{"compound": "Sc7HfW11SbO48", "space_group": "P1", "method": "HSE", "calculated bandgap energy [eV]": 5.5}
{"compound": "Na12CaO7", "space_group": "R-3", "method": "r²SCAN+rVV10", "calculated bandgap energy [eV]": 2.2}
{"compound": "Ta3Ir4Al2Sb3", "space_group": "P-43m", "method": "DD-RSH-CAM with spin-orbit coupling", "calculated bandgap energy [eV]": 0.8}
{"compound": "SrLaSnSbO7", "space_group": "Imma", "method": "HSE", "calculated bandgap energy [eV]": 2.9}
{"compound": "Ca3GeS4", "space_group": "Pmmn", "method": "HSE", "calculated bandgap energy [eV]": 3.0}
{"compound": "DyAlO3 perovskite", "method": "r²SCAN+rVV10", "remark": "4f levels left out", "calculated bandgap energy [eV]": 6.4}
{"compound": "LaCuTeS", "space_group": "P21/c", "method": "HSE", "calculated bandgap energy [eV]": 1.1}
{"compound": "Hf2TiNbC4", "space_group": "P2/m", "method": "r²SCAN", "calculated bandgap energy [eV]": 0.0}
{"compound": "Na2MgSnS4", "space_group": "P2/m", "method": "HSE", "calculated bandgap energy [eV]": 1.6}
{"compound": "Ti4VN5", "space_group": "P63/mmc", "method": "r²SCAN", "calculated bandgap energy [eV]": 0.0}
{"compound": "WRe2Co", "space_group": "Cmcm", "method": "r²SCAN", "calculated bandgap energy [eV]": 0.0}
{"compound": "Tm5In3", "space_group": "P63/mcm", "method": "r²SCAN", "remark": "4f levels left out", "calculated bandgap energy [eV]": 0.0}
{"compound": "ScInSe2", "space_group": "R-3m", "method": "G0W0 with spin-orbit coupling", "calculated bandgap energy [eV]": 0.9}
{"compound": "Mg3V2O8", "space_group": "Cmce", "method": "HSE", "calculated bandgap energy [eV]": 5.1, "experiment": "optical gap = 3.85 eV (fundamental absorption boundary, optical absorption)"}
{"compound": "BaHf(BO3)2", "space_group": "R-3c", "method": "HSE", "calculated bandgap energy [eV]": 6.6}
{"compound": "Si10C10F", "space_group": "P-3m1", "method": "HSE", "calculated bandgap energy [eV]": 2.2}
{"compound": "CaY6TcSi8O28", "space_group": "P1", "method": "HSE", "calculated bandgap energy [eV]": 3.7}
{"compound": "RbTiO3", "space_group": "C2/m", "method": "HSE", "calculated bandgap energy [eV]": 4.8}
{"compound": "Na2LiAl2(PO4)3", "space_group": "I41/acd", "method": "HSE", "calculated bandgap energy [eV]": 7.7}
{"compound": "half-Heusler ScPtSb", "method": "HSEsol", "calculated bandgap energy [eV]": 1.0}
{"compound": "LiYMo6Se8", "space_group": "P1", "method": "r²SCAN", "calculated bandgap energy [eV]": 1.1}
{"compound": "anti-Ruddlesden-Popper Sr4P2O", "method": "HSE", "calculated bandgap energy [eV]": 1.9}
{"compound": "Pd2CuAg", "space_group": "Fm-3m", "method": "r²SCAN", "calculated bandgap energy [eV]": 0.0}
{"compound": "RuSbS", "space_group": "Pbca", "method": "r²SCAN+rVV10", "calculated bandgap energy [eV]": 0.9}
{"compound": "CuHgSiPS2", "space_group": "C2221", "method": "HSE", "calculated bandgap energy [eV]": 1.9}
{"compound": "Cu2ZnSiS4", "space_group": "C2/m", "method": "r²SCAN+rVV10", "calculated bandgap energy [eV]": 1.5, "experiment": "Cu2ZnSiS4 (wurtz-stannite, Pmn21): band gap = 2.99 eV (indirect, E perpendicular to c, extrapolated to 0 K)"}
{"compound": "Ti2Mo6Al", "space_group": "P-3m1", "method": "r²SCAN", "calculated bandgap energy [eV]": 0.0}
{"compound": "Na2SrAl2SiO4(PO4)2", "space_group": "I41/acd", "method": "HSE", "calculated bandgap energy [eV]": 7.0}
{"compound": "MnGeTe2", "space_group": "R-3m", "method": "r²SCAN", "calculated bandgap energy [eV]": 0.3}
{"compound": "grossite CaAl4O7", "method": "r²SCAN+rVV10", "calculated bandgap energy [eV]": 4.7}
{"compound": "Sr16AcBi7Sc7PaO48", "space_group": "P1", "method": "HSE", "calculated bandgap energy [eV]": 3.3}
{"compound": "SbTe2F6", "space_group": "P-1", "method": "HSE", "calculated bandgap energy [eV]": 1.2}